formula, space group, system, functional, remark, electron effective mass m* [mₑ], observed
InGa3Se3S, P3m1, +2% biaxial strain in the (0001) plane, DFT-PBEsol, doubtful: the gap is so narrow that the bands may be inverted, 0.08, -
LaYAl2O6, No. 6, -, DFT-PBEsol, -, 0.48, -
CTiO4, No. 141, -, DFT-PBEsol, -, 5.14, -
NaI, Fm-3m, +0.5% biaxial strain in the (111) plane, TPSS, -, 0.28, -
In3GaSe3S, No. 156, biaxially strained by -1% in the (0001) plane, DFT (LDA), -, 0.08, -
otavite (CdCO3), R-3c, -, r²SCAN+rVV10, -, 0.55, -
Zn3Se2Te, No. 186, -, DFT (r2SCAN), -, 0.13, -
ScInGa2O6, No. 146, shear strain of +1.5% between the [1-100] and [11-20] directions, DFT-PBEsol, -, 0.29, -
alpha-quartz silicon(IV) oxide, No. 154, biaxially strained by -0.5% in the (0001) plane, DFT (r2SCAN), doubtful: the differences between the cells may be largely numerical noise or rounding, 0.49, "SiO2 (amorphous): electron mass 0.5 m_e (film, tunnelling effective mass, thermally grown thin oxide, Fowler-Nordheim tunnelling)"
Cu2HgTiS4, No. 121, -, DFT-PBEsol, -, 0.64, -
In3YAl2N6, No. 8, -, DFT-PBE, -, 0.15, -
In2GaAlSe6, No. 8, -, DFT-PBE, -, 0.15, -
CdAl4As4S, R3m, -, DFT-PBEsol, doubtful, 0.12, -
ordered Hf0.25Zr0.75O2, No. 38, biaxially strained by -3% in the (001) plane, vdW-DF-cx, -, 0.92, -
molybdenum(IV) sulfide, -, two-dimensional (2D) nanosheet, DFT-PBE, -, 0.45, -
InGa5N6, No. 8, +2% uniaxial strain parallel to [100], DFT-PBEsol, -, 0.13, -
YSc2In2N5, Cm, "+2% biaxial strain in the (001) plane, other dimensions held", DFT-PBEsol, -, 0.48, -
Na2SnWO6, R-3, -, mBJ, -, 0.57, -
NaLiMn2O4, No. 3, -2% uniaxial strain parallel to [001], DFT-PBEsol, "doubtful: the k-points may have missed a band edge, or a crossing of bands", 1.74, -
Zn3GaAlO6, No. 160, +3% uniaxial strain parallel to [0001], DFT (r2SCAN), -, 0.25, -
Sr2CaHf2O7, No. 107, -, DFT (r2SCAN), -, 0.52, -
ordered W0.5Mo0.5Se2, No. 187, -, DFT (LDA), -, 0.47, -
boron nitride, No. 194, biaxially strained by +3.6% in the (0001) plane, optB88-vdW, -, 0.49, -
Zr3Ge3N8, No. 5, biaxially strained by +1% in the (100) plane, DFT (LDA), -, 0.63, -